monoclinic MgHg5Se2Te4 (Cm, no. 8) (under an applied pressure of 2 GPa) was studied in PBEsol, where its wavenumber of the lowest-lying optical phonon at the Brillouin zone centre (negative if imaginary) equals 14.17 cm^-1.